Simulation summary

formula  space group  system  functional  remark  result
GaSiO3  P-31m  -  MS-PBEl  -  mean atomic volume 11.8 A^3/atom
monoclinic Au1 Br4 K5  No. 12  -  PET-OMAD-S (machine-learned potential)  -  lowest zone-centre optic mode frequency (negative when imaginary) 34.22 cm-1
LuPd2Ag  P4/mmm  -  HSE06  without LO-TO splitting  maximum zone-center phonon frequency (no LO-TO splitting) 170 cm-1
tetragonal Ag1 Cu1 S4 Tl2  No. 121  ε_biax = +2.4% in the (001) plane  PBEsol  -  lowest zone-centre optic mode frequency (negative when imaginary) 44.21 cm-1
tetragonal Ag2 K1 P1 S4  No. 121  -  PET-OMat-S+D3(BJ) (machine-learned potential)  -  lowest zone-centre optic mode frequency (negative when imaginary) 17.08 cm-1
trigonal Ac1 O6 Sc1 Te1  No. 149  -  MACE-MPA-0+D3(BJ) (machine-learned potential)  -  elastic stiffness c44 56.78 GPa; Hill-averaged Poisson ratio 0.315; polycrystalline P-wave velocity 5.585 km s⁻¹; polycrystalline transverse sound velocity 2.903 km s⁻¹; elastic-constant Debye temperature T_D 394.9 K
tetragonal Al5 Cu4 Pt1  No. 123  -  EAM (force field)  doubtful: it relaxed to a cell whose proportions differ from the given one's by over 8%  elastic stiffness c11 61.95 GPa; elastic stiffness c12 94.90 GPa; elastic stiffness c13 86.34 GPa; elastic stiffness c33 174.9 GPa; elastic stiffness c44 41.06 GPa
cubic perovskite CsYbCl3  -  ε_[110] = +2.4%, uniaxial  SG4  -  mean atomic volume 30.4 A^3/atom
orthorhombic Ge1 Ru3 Si3 Zr2  No. 38  -  MACE-MPA-0 (machine-learned potential)  without LO-TO splitting  maximum zone-center phonon frequency (no LO-TO splitting) 378 cm-1
tetragonal Ag1 Ca8 Pd3  No. 89  -  MACE-MPA-0 (machine-learned potential)  without LO-TO splitting  maximum zone-center phonon frequency (no LO-TO splitting) 183 cm-1
trigonal Cd6 S5 Se1  No. 164  -  HSE06  -  ΔH_f -0.64 eV/atom
Li2CdSnTe2Se2  Fmm2  -  HSE06  -  maximum phonon frequency at Γ (simulation cell) 340.6 cm-1; E_mix (ref. Li2CdSnTe4 and Li2CdSnSe4, both I-42m) 12.04 meV atom⁻¹
tetragonal Al2 F4 V1  No. 139  -  PBEsol  -  lowest zone-centre optic mode frequency (negative when imaginary) 75.64 cm-1
cubic Al1 Mn1  No. 221  ε_biax = +2% in the (111) plane  LDA  -  mean atomic volume 12.3 A^3/atom
hexagonal ordered Si0.5Ge0.5  No. 194  -  PET-MAD-S 1.6 (machine-learned potential)  -  mean atomic volume 17.7 A^3/atom
Nb4Co5Ir3  P2/m  -  HSE06  doubtful  ΔH_f -0.30 eV/atom
trigonal C3 Ta2 Ti3 V1  No. 156  -  PET-OMAD-S (machine-learned potential)  -  mean atomic volume 12.8 A^3/atom
rhombohedral Co1 K1 S2  No. 160  -  LDA  doubtful: it includes the strain energy of another functional's geometry  ΔH_f -0.85 eV/atom
monoclinic Al1 Au1 Cd1 Te3  No. 8  -  GAM  -  mean atomic volume 34.7 A^3/atom
LiGaSe2  P-4m2  -  HSE06  -  m_e* 0.19 m₀
LuMn2O6  P-31m  -  PBEsol  without LO-TO splitting  maximum zone-center phonon frequency (no LO-TO splitting) 695 cm-1
tetragonal Al2 Cu3 In1  No. 123  -  PBEsol  -  ΔH_f -0.06 eV/atom
trigonal Ni3 Sr2  No. 164  -  PBEsol  without LO-TO splitting  maximum zone-center phonon frequency (no LO-TO splitting) 273 cm-1
Sn4PbS2Se3  Imm2  at 3 GPa  LDA  -  mean atomic volume 23.8 A^3/atom
Mg4SSe3  Pm-3m  -0.5% uniaxial strain along [001]  HSE06  -  calculated smallest direct gap 2.794 eV
monoclinic ordered VSe1.25S0.75  No. 8  -  HSE06+D3(BJ)  doubtful: the cell isn't fully relaxed  mean atomic volume 18.8 A^3/atom
rhombohedral Ga1 Gd1 Ir3 Y1  No. 160  -  PBEsol+U  -  net magnetization 1.19 μ_B/atom
orthorhombic Al3 B1 P4  No. 38  -  GFN1-xTB (tight binding)  -  mean atomic volume 19.1 A^3/atom
orthorhombic ordered Ga0.5Al0.5N  No. 59  -  DD-RSH-CAM  -  calculated electronic band gap 4.07 eV
orthorhombic C1 Hf1 N2 Nb2  No. 71  -  r2SCAN  -  D_calc 9.900 g/cm³; average nearest-neighbor distance 2.202 Å; unit-cell parameter a 3.184 Å; lattice parameter b 4.498 Å; lattice parameter c 9.470 Å; mean distance between the niobium site and the 6 closest atoms 2.246 Å
tetragonal Cu2 Ga2 Y1  No. 139  -  PBEsol  -  mean atomic volume 16.5 A^3/atom
triclinic Ag1 Br1 Cl3 Ga1  No. 1  ε_[100] = +1%, uniaxial  PBEsol  without LO-TO splitting  maximum zone-center phonon frequency (no LO-TO splitting) 353 cm-1